Simulation summary

* a-InGaZnO4 at a low density of 4.75 g/cm³, O atom (bonded to 2 Ga and 1 Zn; 2.79 Å from the defect) at an O vacancy holding two H (charge 0; as two H on metals; the missing O was bonded to 2 In and 1 Ga; nearest metals Ga at 1.7 Å, In at 2.0 Å, In at 2.4 Å, Ga at 3.3 Å and Zn at 3.8 Å): r²SCAN (remark: not checked against measurements; a learned potential made the glass; with the core hole its sign may differ) initial-state contribution to the O 1s binding energy shift from the average over O atoms in the defect-free film -0.09 eV, initial-state O 1s core-level shift (CLS) from the same atom's binding energy in the pristine structure 0.05 eV
* amorphous In-Ga-Zn oxide (In:Ga:Zn = 1:1:2), O atom (bonded to 2 In and 2 Zn; to 1 In and 2 Zn without the defect; 3.06 Å from the defect) at an O vacancy holding one H (charge +1; as H on metal; the missing O was bonded to 2 In and 2 Zn; nearest metals In at 1.9 Å, Zn at 2.5 Å, In at 2.6 Å, Zn at 3.0 Å and Zn at 3.4 Å): r²SCAN (remark: not checked against measurements; a learned potential made the glass; without the cell's charged background, about 0.2 eV higher per unit of positive charge; with the core hole its sign may differ) initial-state contribution to the O 1s binding energy shift from the average over O atoms in the defect-free film -0.10 eV, initial-state O 1s core-level shift (CLS) from the same atom's binding energy in the pristine structure 0.11 eV
* In2O3 (amorphous), O atom (bonded to 3 In; 3.98 Å from the defect) at interstitial H (charge -1; as a hydroxyl; nearest metals In at 2.7 Å, In at 2.8 Å, In at 2.9 Å, In at 3.0 Å and In at 3.1 Å): r²SCAN (remark: not checked against measurements; a learned potential made the glass; it may ionize in a larger cell; metals trap two of the electrons, and in HSE06 such forms are almost never as stable as charge +1; without the cell's charged background, about 0.2 eV higher per unit of positive charge; with the core hole its sign may differ) initial-state contribution to the O 1s binding energy shift from the average over O atoms in the defect-free film 0.05 eV, initial-state O 1s core-level shift (CLS) from the same atom's binding energy in the pristine structure -0.09 eV
* amorphous indium gallium zinc oxide with an atomic ratio of In:Ga:Zn = 4:2:3, O atom (bonded to 1 In, 1 Ga and 1 Zn; 1.67 Å from the defect) at interstitial H (charge -1; as a hydroxyl; nearest metals Ga at 2.4 Å, Zn at 2.6 Å, Zn at 2.8 Å, In at 2.9 Å and Ga at 3.0 Å): r²SCAN (remark: not checked against measurements; a learned potential made the glass; metals trap two of the electrons, and in HSE06 such forms are almost never as stable as charge +1; without the cell's charged background, about 0.2 eV higher per unit of positive charge; with the core hole its sign may differ) initial-state contribution to the O 1s binding energy shift from the average over O atoms in the defect-free film 0.45 eV, initial-state O 1s core-level shift (CLS) from the same atom's binding energy in the pristine structure 0.69 eV
* amorphous indium zinc oxide with an atomic In:Zn ratio of 1:3, O atom (bonded to 1 In and 3 Zn; 3.01 Å from the defect) at an O vacancy holding two H (charge +2; as one H on metal and a hydroxyl; the missing O was bonded to 2 In and 2 Zn; nearest metals Zn at 1.8 Å, Zn at 2.3 Å, In at 2.5 Å, In at 2.6 Å and Zn at 2.8 Å): r²SCAN (remark: not checked against measurements; a learned potential made the glass; without the cell's charged background, about 0.2 eV higher per unit of positive charge; with the core hole its sign may differ) initial-state contribution to the O 1s binding energy shift from the average over O atoms in the defect-free film 0.03 eV, initial-state O 1s core-level shift (CLS) from the same atom's binding energy in the pristine structure 0.11 eV